Calculated properties

At the r2SCAN+rVV10 level, a gain peak (mostly the bend of NH bonded to two Si; the higher in wavenumber of 2 such) in the infrared difference spectrum (after less before, reacting groups only, field normal to the surface, 20 cm-1 line width) of the step N-H* + SiMe2(NMe2)2 → N-SiMe(NMe2)2* + CH4 on β-Si3N4(0001) with 6.0 NH2/nm² and 6.0 NH/nm² (simulation cell of 1.5 nm²) (remark: such values missed their lab check in r2SCAN+rVV10; the product may have lower forms) shows a harmonic wavenumber of 1231 cm-1.
At the rev-vdW-DF2 level, the band of the antisymmetric deformation of CH3 bonded to Si (2 modes per cell) at the reacting site after the step SiH3CH3(g) → SiH2CH3* + H* (at the two atoms of one dimer (bare Ge and bare Ge)) on Si(001)-(2×1):H surface (termination intact outside the sites involved) (simulation cell of 2.4 nm²) (remark: the product may have lower forms) shows a harmonic wavenumber (intensity-weighted mean) of 1397 cm-1.
At the HSE06 at r2SCAN's lattice level, the H_i–Si_Hf center in o-HfO2 [No. 29] (charge +1, C1 symmetry, local vibrational mode: the highest of 2, mainly a stretch of O-H) (remark: rough, as the stretch pulls hard on its neighbours) shows a harmonic wavenumber of 3557 cm-1.
At the ωB97X-D3(BJ) level, gaseous HNO⁻ (doublet, anion of: nitroxyl) shows a harmonic wavenumber (mode 1 of 3 in ascending order) of 1232 cm-1, a harmonic wavenumber (mode 2 of 3 in ascending order) of 1446 cm-1 and a harmonic wavenumber (mode 3 of 3 in ascending order) of 2927 cm-1.